r²SCAN run on Ti2MoAl2 (C2/m) finished: Ti 3d orbital occupancy per atom = 2.9, mean energy of the filled titanium 3d states measured from the Fermi level = -1.67 eV, Mo 4d orbital occupancy per atom = 5.5, mean energy of the filled molybdenum 4d states measured from the Fermi level = -2.22 eV, Al 3p orbital occupancy per atom = 2.4, mean energy of the filled aluminum 3p states measured from the Fermi level = -3.47 eV
r²SCAN run on HfZrPd2Cu2In2 (P-4m2) finished: Hf 5d orbital occupancy per atom = 3.1, mean energy of the filled hafnium 5d states measured from the Fermi level = -2.58 eV, Zr 4d orbital occupancy per atom = 3.1, mean energy of the filled zirconium 4d states measured from the Fermi level = -2.33 eV, Pd 4d orbital occupancy per atom = 9.2, mean energy of the filled palladium 4d states measured from the Fermi level = -3.63 eV
r²SCAN run on Mn1 Pd1 Rh1 S4 (Imma, no. 74) finished: S 3p orbital occupancy per atom = 4.5, mean energy of the filled sulfur 3p states measured from the Fermi level = -4.12 eV
r2SCAN+rVV10 run on Cs1 H6 N2 Te1 (C2/c, no. 15) finished: Te 5s orbital occupancy per atom = 1.9, mean energy of the filled tellurium 5s states measured from the Fermi level = -10.90 eV, Te 5p orbital occupancy per atom = 4.7, mean energy of the filled tellurium 5p states measured from the Fermi level = -2.28 eV
r²SCAN run on Fe1 Rh5 Zn2 (I4/mmm, no. 139) finished: Fe 3d orbital occupancy per atom = 6.4, mean energy of the filled iron 3d states measured from the Fermi level = -3.57 eV, Rh 4d orbital occupancy per atom = 8.4, mean energy of the filled rhodium 4d states measured from the Fermi level = -2.55 eV, Zn 3d orbital occupancy per atom = 10, mean energy of the filled zinc 3d states measured from the Fermi level = -7.06 eV
r²SCAN run on V6BC3 (P21/m) finished: V 3d orbital occupancy per atom = 3.9, mean energy of the filled vanadium 3d states measured from the Fermi level = -2.58 eV, B 2p orbital occupancy per atom = 2.7, mean energy of the filled boron 2p states measured from the Fermi level = -3.22 eV, C 2p orbital occupancy per atom = 3.3, mean energy of the filled carbon 2p states measured from the Fermi level = -4.43 eV
r²SCAN run on La2Pd3InSi4 (P-4m2) finished: La 5d orbital occupancy per atom = 2.2, mean energy of the filled lanthanum 5d states measured from the Fermi level = -2.72 eV, La 4f orbital occupancy per atom = 0.2, mean energy of the filled lanthanum 4f states measured from the Fermi level = -1.94 eV, Pd 4d orbital occupancy per atom = 9.2, mean energy of the filled palladium 4d states measured from the Fermi level = -4.03 eV
r²SCAN run on Y2IrCu3Ge4 (P-4m2) finished: Y 4d orbital occupancy per atom = 2.2, mean energy of the filled yttrium 4d states measured from the Fermi level = -2.80 eV, Ir 5d orbital occupancy per atom = 8.1, mean energy of the filled iridium 5d states measured from the Fermi level = -3.08 eV, Cu 3d orbital occupancy per atom = 9.7, mean energy of the filled copper 3d states measured from the Fermi level = -3.82 eV
r²SCAN run on MnAuSb (F-43m) finished: Sb 5p orbital occupancy per atom = 3.8, mean energy of the filled antimony 5p states measured from the Fermi level = -3.38 eV
r2SCAN+U run on Cr1 Ge1 O5 Y1 (Pbam, no. 55) finished: Ge 4p orbital occupancy per atom = 0.9, normalized first moment of the occupied Ge 4p projected density of states about the VBM = -5.54 eV, O 2p orbital occupancy per atom = 5.0, normalized first moment of the occupied O 2p projected density of states about the VBM = -3.54 eV
r²SCAN run on CuAu II finished: Cu 3d orbital occupancy per atom = 9.8, mean energy of the filled copper 3d states measured from the Fermi level = -2.53 eV, Au 5d orbital occupancy per atom = 9.7, mean energy of the filled gold 5d states measured from the Fermi level = -4.90 eV
r²SCAN run on Ba1 Ga1 Ge1 (P6_3/mmc, no. 194) finished: Ba 5p orbital occupancy per atom = 6.0, mean energy of the filled barium 5p states measured from the Fermi level = -13.83 eV, Ga 4s orbital occupancy per atom = 1.2, mean energy of the filled gallium 4s states measured from the Fermi level = -6.80 eV, Ga 4p orbital occupancy per atom = 2.5, mean energy of the filled gallium 4p states measured from the Fermi level = -3.04 eV